DFT results

the gas-phase dissociation WOF → WO + F
functional: B2GP-PLYP-D3(BJ)//ωB97X-D3(BJ)
remark: not checked against measurements; a ground state's spin is unsure
bond dissociation energy at 0 K: 5.80 eV

the gas-phase dissociation ZrCpCl2 → ZrCl2 + Cp
functional: ωB97M-V//ωB97X-D3(BJ)
remark: not checked against measurements
bond dissociation energy at 0 K: 4.80 eV

gas-phase dissociation Ni(dmamp) → Ni + dmamp, dmamp: 1-dimethylamino-2-methyl-2-propoxo
functional: ωB97M-V//ωB97X-D3(BJ)
remark: not checked against measurements; the double hybrid and the other functionals disagree
bond dissociation energy at 0 K: 3.75 eV

NiHI → NiI + H (gas phase)
functional: B2GP-PLYP-D3(BJ)//ωB97X-D3(BJ)
remark: not checked against measurements
bond dissociation energy at 0 K: 1.61 eV

gas-phase dissociation YCl2(NHMe) → YCl(NHMe) + Cl
functional: ωB97M-V//ωB97X-D3(BJ)
remark: not checked against measurements
bond dissociation energy at 0 K: 5.46 eV

SiHClI → SiClI + H (gas phase)
functional: B2GP-PLYP-D3(BJ)//ωB97X-D3(BJ)
remark: not checked against measurements
bond dissociation energy at 0 K: 2.04 eV

SiHFBr → SiHBr + F (gas phase)
functional: r²SCAN-D4//ωB97X-D3(BJ)
remark: not checked against measurements
bond dissociation energy at 0 K: 5.35 eV

gas-phase dissociation WF5(OEt) → WF4(OEt) + F
functional: B2GP-PLYP-D3(BJ)//ωB97X-D3(BJ)
remark: not checked against measurements
bond dissociation energy at 0 K: 5.03 eV

the gas-phase dissociation ZrF(OH)3 → Zr(OH)3 + F
functional: PBE0-D3(BJ)//ωB97X-D3(BJ)
remark: not checked against measurements
bond dissociation energy at 0 K: 6.54 eV

CCl3Br → CCl3 + Br (gas phase)
functional: r²SCAN-D4//ωB97X-D3(BJ)
remark: not checked against measurements
bond dissociation energy at 0 K: 2.08 eV

gas-phase dissociation NMe3 → NMe2 + CH3, parent molecule: trimethylamine
functional: r²SCAN-D4//ωB97X-D3(BJ)
remark: not checked against measurements
bond dissociation energy at 0 K: 2.89 eV

WHCl3 → WHCl2 + Cl (gas phase)
functional: B2GP-PLYP-D3(BJ)//ωB97X-D3(BJ)
remark: not checked against measurements
bond dissociation energy at 0 K: 4.36 eV

gas-phase dissociation Si(OH)2(OMe)2 → Si(OH)(OMe)2 + OH
functional: CCSD(T)//ωB97X-D3(BJ)
remark: not checked against measurements
bond dissociation energy at 0 K: 5.94 eV

the gas-phase dissociation SnMeBr3 → SnMeBr2 + Br
functional: B2GP-PLYP-D3(BJ)//ωB97X-D3(BJ)
remark: not checked against measurements
bond dissociation energy at 0 K: 3.19 eV

gas-phase dissociation GaEtCl → GaEt + Cl
functional: ωB97M-V//ωB97X-D3(BJ)
remark: not checked against measurements
bond dissociation energy at 0 K: 2.99 eV

removal of NH3 from gaseous BF(NH3) to leave BF
functional: ωB97M-V//ωB97X-D3(BJ)
remark: not checked against measurements
bond dissociation energy at 0 K: 0.05 eV

the gas-phase dissociation Ni(dmap)2 → Ni(dmap) + dmap, dmap: 1-dimethylamino-2-propoxo
functional: B2GP-PLYP-D3(BJ)//ωB97X-D3(BJ)
remark: not checked against measurements; the double hybrid and the other functionals disagree; spin-contaminated; an electronic state is unsure
bond dissociation energy at 0 K: 5.38 eV

Ru(O)H → RuH + O (gas phase)
functional: ωB97M-V//ωB97X-D3(BJ)
remark: not checked against measurements
bond dissociation energy at 0 K: 4.71 eV

gas-phase dissociation AlH(vinyl) → Al(vinyl) + H
functional: ωB97M-V//ωB97X-D3(BJ)
remark: not checked against measurements
bond dissociation energy at 0 K: 1.82 eV

homolytic cleavage of the O–I bond in gaseous IO
functional: PBE0-D3(BJ)//ωB97X-D3(BJ)
remark: not checked against measurements
bond dissociation energy at 0 K: 2.29 eV

InH2Cl → InH2 + Cl (gas phase)
functional: r²SCAN-D4//ωB97X-D3(BJ)
remark: not checked against measurements
bond dissociation energy at 0 K: 4.17 eV

the gas-phase dissociation SiMe3(O2CH) → SiMe3 + O2CH
functional: r²SCAN-D4//ωB97X-D3(BJ)
remark: not checked against measurements
bond dissociation energy at 0 K: 4.94 eV

the gas-phase dissociation GaH3(thf) → GaH3 + THF, thf: tetrahydrofuran
functional: PBE0-D3(BJ)//ωB97X-D3(BJ)
remark: not checked against measurements
bond dissociation energy at 0 K: 0.68 eV

the gas-phase dissociation RuCl3(OH) → RuCl2(OH) + Cl
functional: r²SCAN-D4//ωB97X-D3(BJ)
remark: not checked against measurements; a ground state's spin is unsure
bond dissociation energy at 0 K: 2.67 eV

the gas-phase dissociation MoCp(OH)2 → MoCp(OH) + OH
functional: B2GP-PLYP-D3(BJ)//ωB97X-D3(BJ)
remark: not checked against measurements; a ground state's spin is unsure
bond dissociation energy at 0 K: 3.63 eV

homolytic cleavage of the Cr–H bond in gaseous CrH
functional: r²SCAN-D4//ωB97X-D3(BJ)
remark: not checked against measurements
bond dissociation energy at 0 K: 2.15 eV

gas-phase dissociation TiCl3(acac) → TiCl2(acac) + Cl, acac: acetylacetonato
functional: B2GP-PLYP-D3(BJ)//ωB97X-D3(BJ)
remark: not checked against measurements
bond dissociation energy at 0 K: 3.25 eV

gas-phase dissociation TaMeCl3 → TaMeCl2 + Cl
functional: B2GP-PLYP-D3(BJ)//ωB97X-D3(BJ)
remark: not checked against measurements; a ground state's spin is unsure
bond dissociation energy at 0 K: 4.69 eV

homolytic cleavage of the Co–F bond in gaseous CoF
functional: B2GP-PLYP-D3(BJ)//ωB97X-D3(BJ)
remark: not checked against measurements; a ground state's spin is unsure
bond dissociation energy at 0 K: 4.27 eV

gas-phase dissociation Al(C5Me5)Me → AlMe + C5Me5
functional: PBE0-D3(BJ)//ωB97X-D3(BJ)
remark: not checked against measurements
bond dissociation energy at 0 K: 1.98 eV

the gas-phase dissociation SiH(NiPr2) → Si(NiPr2) + H
functional: r²SCAN-D4//ωB97X-D3(BJ)
remark: not checked against measurements
bond dissociation energy at 0 K: 3.07 eV

gas-phase dissociation HfCp2Cl → HfCp2 + Cl
functional: ωB97M-V//ωB97X-D3(BJ)
remark: not checked against measurements; a ground state's spin is unsure
bond dissociation energy at 0 K: 5.51 eV